First-principles data

When an aluminum dopant on a cobalt site (Al_Co) in ThCr2Si2-type NpCo₂Si₂ (doped with 10% aluminum) is calculated with DFT (PBEsol) (remark: not the ground state), the density of electronic states g(E) within roughly 0.4 eV on either side of the Fermi level is 1.669 states/eV per atom, the DOS spin polarization near E_F is 59.98 %, the cell spin magnetic moment is 18.42 μB and the maximum spin magnetic moment on a single atom is 3.130 μB. We ran vdW-DF3-opt2 on neutral niobium on the tantalum site (Nb_Ta) (next to 6 Nb and 2 Ta) in ordered Ta₀.₁₈₇₅Nb₀.₈₁₂₅ (Amm2) (supercell of 32 atoms) and found that its density of electronic states g(E) within roughly 0.4 eV on either side of the Fermi level is 1.444 states/eV per atom. When Cs2LiYI6 (Fm-3m) is calculated with DFT (PBEsol), the calculated max. energy gap near E_F is 2.897 eV and the calculated electronic gap between occupied and empty levels is 2.897 eV. We ran SevenNet-0+D3(BJ) (machine-learned potential) on LaSbO₄ (C2/c) and found that its G_VRH is 58.68 GPa, its isotropic Young's modulus in the Voigt–Reuss–Hill (VRH) scheme is 152.5 GPa, its highest zone-center phonon frequency of the computed cell is 683.8 cm^-1, its ν (Hill average) is 0.299, its longitudinal sound velocity v_l (polycrystalline) is 5.651 km s⁻¹ and its aggregate shear-wave velocity V_S is 3.025 km s⁻¹. When a bromine dopant on a chlorine site (Br_Cl) (4-fold site) in ordered Rb₀.₅Li₀.₅Cl (P4/nmm) (doped with 3.12% bromine) is calculated with HISS, the calculated max. energy gap near E_F is 6.552 eV and the calculated electronic gap between occupied and empty levels is 6.552 eV. We ran LDA (VWN) on the (0001) surface of ScPt₂Zn₂Ga₂ (R3̄m) (13.8 Å thick film) (remark: doubtful: it includes the strain energy of another functional's geometry) and found that its γ_surf is 1.4 J m⁻². When SrZn₂F₆ (C2/m) is calculated with r2SCAN meta-GGA, the volume per atom is 15 Å3/atom. We ran r2SCAN meta-GGA on Hf₃Ni₂SiGe₃ (Cm) and found that its volume per atom is 16 Å3/atom. We ran DFT (PBEsol) on a hafnium dopant on a barium site (Hf_Ba) (14-fold site) in Ba₅Ga₅Sn (P6̄m2) (substituted fraction x = 1/15) and found that its density of electronic states g(E) within roughly 0.4 eV on either side of the Fermi level is 0.455 states/eV per atom. When a tin dopant on an iron site (Sn_Fe) in cubic perovskite BaFeO₃ (substituted fraction x = 1/8) is calculated with vdW-DF-cx, the density of electronic states g(E) within roughly 0.4 eV on either side of the Fermi level is 0.268 states/eV per atom, the DOS spin polarization near E_F is -14.26 %, the cell spin magnetic moment is 25.5 μB and the maximum spin magnetic moment on a single atom is 3.132 μB. We ran HSE06+D3(BJ) on Sn substituting for Pd in HfPd2Te6 (P-3m1) (1 in 8) and found that its density of electronic states g(E) within roughly 0.4 eV on either side of the Fermi level is 0.319 states/eV per atom. We ran SG4 on La₃Rh₂AgIn₃ (P6̄2m) (remark: doubtful: it includes the strain energy of another functional's geometry) and found that its formation energy per atom is -0.6 eV per atom. When a phosphorus dopant on a carbon site (P_C) in Ti₂C (R3̄m) (substituted fraction x = 1/12) is calculated with HSE06 hybrid DFT, the density of electronic states g(E) within roughly 0.4 eV on either side of the Fermi level is 0.491 states/eV per atom. We ran SOGGA on In substituting for Ge (site 1 of 4) in Ge3C2 (I-4m2) (3.33% In) and found that its density of electronic states g(E) within roughly 0.4 eV on either side of the Fermi level is 0.097 states/eV per atom. When the neutral oxygen interstitial (Oᵢ) in ZnNbF₆ (P312) (supercell of 24 atoms) is calculated with HSE06 hybrid DFT (remark: doubtful: the run may have ended in a false, metastable or unconverged electronic or spin state), the density of electronic states g(E) within roughly 0.4 eV on either side of the Fermi level is 0.274 states/eV per atom. We ran r2SCAN meta-GGA on the (001) surface of LuVO3 (Pnma) (7.7 Å film) and found that its net magnetization is 0.4 μ_B/atom. We ran r2SCAN meta-GGA on a cobalt dopant on a molybdenum site (Co_Mo) in MoO₃-II (substituted fraction x = 1/8) (remark: doubtful: it includes the strain energy of another functional's geometry) and found that its energy of substitution is 7.5 eV. We ran r2SCAN meta-GGA on a chromium dopant on a vanadium site (Cr_V) in VSnS₂Se₂ (P3̄m1) (substituted fraction x = 1/4) and found that its density of electronic states g(E) within roughly 0.4 eV on either side of the Fermi level is 0.303 states/eV per atom, its DOS spin polarization near E_F is 72.01 %, its cell spin magnetic moment is 5.313 μB and its maximum spin magnetic moment on a single atom is 2.909 μB. We ran DFT (PBEsol) on the (100) surface of CdZn₂S₃ (Imm2) (9.7 Å thick film) and found that its electron affinity is 4.0 eV. We ran r2SCAN meta-GGA on a zirconium dopant on an aluminum site (Zr_Al) (4-fold site) in brownmillerite-type Ca₂Al₂O₅ (substituted fraction x = 1/8) and found that its cell spin magnetic moment is 1 μB and its maximum spin magnetic moment on a single atom is 0.208 μB. When the (100) surface of Sr₂TaO₄ (I4/mmm) (4.0 Å thick film) is calculated with r2SCAN+D3(BJ)-ATM, the density of electronic states g(E) within roughly 0.2 eV on either side of the Fermi level is 0.442 states/eV per atom. When a two-dimensional structure of NbTeI₃ (P2/c) (number of layers: 1) is calculated with rev-vdW-DF2, the ionisation energy is 5.3 eV. When ordered ScTe₀.₇₅Se₀.₂₅ (C2/m) is calculated with r2SCAN meta-GGA, the density of electronic states g(E) within roughly 0.4 eV on either side of the Fermi level is 0.681 states/eV per atom and the alloy formation enthalpy from the P63/mmc parent compounds ScTe and ScSe is 36.10 meV atom⁻¹. We ran rVV10 on CrSb3S8 (R-3m) (remark: without LO-TO splitting) and found that its maximum zone-center phonon frequency (no LO-TO splitting) is 324 cm^-1. We ran rev-vdW-DF2 on the (110) surface of AuCu (I4₁/amd) (12.0 Å thick film) (remark: doubtful: it includes the strain energy of another functional's geometry) and found that its γ_surf is 1.5 J m⁻². We ran r2SCAN+D3(BJ)-ATM on a neutral cesium-site vacancy (V_Cs) in CsKSiH₆ (F4̄3m) (supercell of 72 atoms) (remark: doubtful) and found that its cell spin magnetic moment is 0.250 μB and its maximum spin magnetic moment on a single atom is 0.008 μB. We ran DFT-LDA on a cadmium dopant on a copper site (Cd_Cu) in Sr₂CuO₂At (R3̄m) (substituted fraction x = 1/4) (remark: doubtful: the moment doesn't fit the electron count, so bands are partly filled on this k-mesh) and found that its cell spin magnetic moment is 0.852 μB and its maximum spin magnetic moment on a single atom is 0.134 μB. When a neutral Pt vacancy (site 4 of 4) in Y3Pt8Cu (P1) (36-atom cell) is calculated with r2SCAN meta-GGA, the density of electronic states g(E) within roughly 0.4 eV on either side of the Fermi level is 0.561 states/eV per atom. We ran LC-ωPBE on an antimony dopant on a selenium site (Sb_Se) (site 2 of 5) in ordered Cd₀.₇₅Zn₀.₂₅Se₀.₆₂₅Te₀.₃₇₅ (P3m1) (substituted fraction x = 1/15) (remark: doubtful) and found that its calculated max. energy gap near E_F is 1.920 eV, its cell spin magnetic moment is 0.000 μB and its maximum spin magnetic moment on a single atom is 0.000 μB. When a tantalum dopant on a hafnium site (Ta_Hf) (site 4 of 4) in ordered Hf₀.₈Zr₀.₂S₀.₄Se₁.₆ (P3m1) (substituted fraction x = 1/12) is calculated with HSE06+D3(BJ) (remark: doubtful), the calculated max. energy gap near E_F is 0.358 eV, the cell spin magnetic moment is 0.500 μB and the maximum spin magnetic moment on a single atom is 0.229 μB. We ran HSE06 hybrid DFT on Au2Cu3AgIn8 (P1) (remark: doubtful: it includes the strain energy of another functional's geometry) and found that its formation energy per atom is -0.1 eV per atom. When Zr₄Nb₄Bi₃Sb (Amm2) is calculated with r2SCAN meta-GGA, the formation energy per atom is -0.4 eV per atom.